Relaxed structures from a DFT study of the aqueous cleavage of the Si-O bond of SiH(GeH3)2-OH (a cluster model of SiGe) by HF; 3 further explicit waters

They can include metastable forms and fragments. Learned potentials proposed many of the starting structures.

The reactants' complex (1 F, 2 Ge, 15 H, 4 O and 1 Si atoms, singlet), relaxed in B3LYP-D4 in a continuum of water:
23
pbc="F F F"
Ge 2.193 1.695 0.342
Si 1.164 -0.258 1.267
Ge 1.301 -2.07 -0.293
O -0.424 0.106 1.636
F -2.445 -1.029 -1.718
O -2.208 -1.731 0.912
O -1.058 0.915 -1.982
O -1.447 2.263 0.286
H 3.729 1.537 0.343
H 1.839 2.962 1.15
H 1.739 1.917 -1.116
H 1.881 -0.638 2.517
H 2.78 -2.467 -0.5
H 0.725 -1.66 -1.663
H 0.535 -3.319 0.195
H -1.11 -0.59 1.418
H -1.837 -0.201 -1.836
H -1.791 -2.606 0.95
H -2.325 -1.551 -0.047
H -0.121 0.658 -1.988
H -1.173 1.485 -1.166
H -0.855 3.022 0.411
H -1.094 1.56 0.883

The products' complex (1 F, 2 Ge, 15 H, 4 O and 1 Si atoms, singlet), relaxed in B3LYP-D4 in a continuum of water:
23
pbc="F F F"
Ge -1.479 -0.788 -1.338
Si -2.188 0.862 0.243
Ge -0.929 2.898 0.26
O 0.103 0.016 1.345
F -3.689 1.326 -0.317
O 2.79 -1.908 -0.641
O 2.351 0.723 0.016
O 0.734 -2.655 1.039
H -1.663 -2.218 -0.786
H -2.326 -0.668 -2.626
H 0 -0.605 -1.721
H -2.518 0.333 1.586
H 0.265 2.804 -0.711
H -1.814 4.082 -0.19
H -0.381 3.214 1.666
H 0.144 0.358 2.251
H 2.548 -2.122 -1.554
H 0.007 -3.057 0.539
H 2.565 -0.182 -0.324
H 2.074 1.232 -0.761
H 0.926 0.351 0.898
H 0.429 -1.732 1.217
H 2.05 -2.264 -0.089

An intermediate (1 F, 2 Ge, 15 H, 4 O and 1 Si atoms, singlet), relaxed in B3LYP-D4 in a continuum of water:
23
pbc="F F F"
Ge 0.408 -1.509 2.842
Si -1.085 -0.343 1.146
Ge 0.273 1.641 1.202
O -0.786 -1.527 -0.071
F -2.198 0.412 -0.028
O -1.577 1.295 -2.468
O 0.004 -0.71 -2.381
O 2.374 0.167 -1.865
H 1.96 -1.514 2.635
H 0.253 -0.875 4.264
H 0.102 -3.023 3.111
H -2.236 -0.495 2.081
H 0.429 2.165 2.652
H 1.719 1.316 0.737
H -0.202 2.838 0.339
H -0.211 -2.257 0.204
H -1.934 1.087 -1.571
H 2.314 0.636 -1.014
H -0.606 0.103 -2.541
H -0.315 -1.094 -1.485
H 0.949 -0.352 -2.217
H 2.693 0.831 -2.497
H -2.328 1.209 -3.076
